Within rev-vdW-DF2, Cl adsorbed on the Co/Si-terminated (100) surface of CoSi with 5.1 preadsorbed I atoms per nm² (supercell area of 1.17 nm²) (remark: this method missed its lab check on clean surfaces; the layer rearranges into a higher form than its reference, and a lower one may exist; the search may have missed a lower arrangement of the layer) is found to have an E_ads (negative if bound) of -2.41 eV and a change in adsorbate binding energy from the clean surface (positive = weakened, negative = strengthened) of 1.04 eV.

amorphous-phase Ni2Si (melt-quenched, collinear ferromagnetic initialisation) was studied in PBEsol (remark: a learned potential made the glass), where its total DOS per atom at the Fermi energy equals 0.51 states/(eV atom) and its energy above the Pnma crystal equals 0.142 eV/atom.

Bi_Si in β-silicon nitride (charge -2, spin 1/2, about Cs symmetry, nucleus: N with 2 Si at 1.67 Å and 1 Bi at 2.17 Å, 2.17 Å from the atom with the most spin) was studied in r²SCAN on HSE06 geometries (remark: in a test radical the isotropic part was over 25% off the all-electron value), where its ¹⁴N Fermi contact hyperfine constant equals -0.39 MHz and its ¹⁴N anisotropic hyperfine constant b (A∥ = a + 2b) equals 1.20 MHz.

Within rev-vdW-DF2, an ordered monolayer of the carboxylic acid C19H38O2 (R-COOH → RCOO* + ½ H2, R = octadecyl) on adsorbate-free θ-phase TaN(0001) with Ta as the top layer (grafting density 4.48 molecules/nm², 1 per simulation cell) (remark: this kind of calculation missed its lab check; a carboxylate has bent over, and binds through its carbon too) is found to have a monolayer height, measured from the uncoated surface's highest atom to the molecules' highest atom with H omitted of 19.6 angstrom.

Within PBEsol on r²SCAN geometries, Rh diffusion via vacancies in cubic AlOs [No. 221] (Al sublattice, paired with V_Al, rich limits at the elemental references or the onset of spontaneous vacancy formation, other compounds not considered) (remark: the same calculation in r2SCAN missed its lab check; a lower, disordered structure isn't counted; an upper bound; diffusion in real samples may be far faster) is found to have an Os-rich activation energy for diffusion via equilibrium vacancies of 5.94 eV and an Al-rich activation energy for diffusion via equilibrium vacancies of 6.65 eV.

the wet-etch scission of the Si-Si bond SiH(OH)-SiH2 within the amorphous-silicon model ring SiH(OH)(SiH2)5 by OH⁻ (associative pathway, 3 additional explicit waters, etchant concentration 1 mol/L) was studied in ωB97M-V/C-PCM//B3LYP-D4 (remark: this method missed its lab check; the change with temperature is unreliable), where its log10 of the Eyring rate constant per bond (s⁻¹) at 80 °C and 1 M etchant equals 5.7.

gaseous NbFCl4 (name: tetrachlorofluoroniobium) was studied in binary-encounter-Bethe (BEB) theory on G0W0 levels//ωB97X-D3(BJ) (remark: not checked against measurements), where its peak electron-impact TICS equals 18.3 Å² and its electron impact energy at maximum σ_ion equals 76 eV.

Within r²SCAN+rVV10//rev-vdW-DF2, the reaction MoF5* + SiCl3* → MoF4* + SiCl3F* on Mo/Si-terminated tetragonal MoSi2(110) (remark: the same calculation in rev-vdW-DF2 missed its lab check) is found to have an activation barrier with respect to the separately adsorbed reactants of 0.65 eV.